First-principles data

When a 2D sheet of AlPd$_{5}$I$_{2}$ (-1.5% uniaxial strain in its plane, at right angles to a shortest lattice vector) is calculated with DFT-PBEsol, the mean nearest-neighbour distance is 2.665 angstrom, the geometric thickness (center to center of the outermost atoms) is 7.214 angstrom, the smallest first-neighbour distance of palladium is 2.651 angstrom, the first-shell Pd bond distance (max.) is 2.827 angstrom and the in-plane transverse strain is 0.382 %.
We ran PET-OMat-S (machine-learned potential) on Al2PBi (R3m) and found that its E$_{form}$ is -0.1 eV per atom.
We ran AM05 on hafnium zirconate (HfZrO$_{4}$) (Pmmn) (+1% uniaxial strain along [100]) and found that its calculated band gap is 4.1 eV.
We ran revPBE on NiIrLu$_{2}$ (Fm-3m) (on the lattice of Dy2IrNi) and found that its magnetic moment is 0.0 μB/atom.
We ran DFT-PBEsol on tetragonal Ruddlesden–Popper La-4310 (remark: doubtful) and found that its magnetic moment is 0.0 μB/atom.
We ran DFT-PBEsol on ReVTa (Imma) (on the lattice of HfVRe) and found that its density of states N(E) averaged over approximately E$_{F}$ ± 0.2 eV is 0.931 states/eV per atom.
When Zn5S3SeTe (Imm2) is calculated with DFT-PBE, the lattice parameter a is 4.006 angstrom, the lattice parameter b is 4.006 angstrom, the unit-cell edge length c is 28.13 angstrom, the calculated density is 4.631 g/cm^3 and the mean nearest-neighbour distance is 2.420 angstrom.
We ran DFT (LDA) on SbVSe$_{4}$ (P-6m2) and found that its magnetic moment is 0.1 μB/atom.
We ran SCAN on Sn$_{2}$Si$_{3}$ (R-3m) (remark: doubtful: so small a gap may close between the k-points) and found that its calculated band gap is 0.0 eV.
When gallium(II) chloride (GaCl$_{2}$) (Pnna) (-1.5% biaxial strain in the (001) plane) is calculated with DFT-r2SCAN, the calculated smallest direct gap is 3.808 eV.
When AgScTe$_{2}$ (R3m) is calculated with DFT-PBEsol, the E$_{form}$ is -0.8 eV per atom.
When In$_{2}$Sc$_{3}$N$_{5}$ (I4/mmm) (+2.25% uniaxial strain along [001], other dimensions held) is calculated with DFT (LDA), the calculated smallest direct gap is 0.491 eV.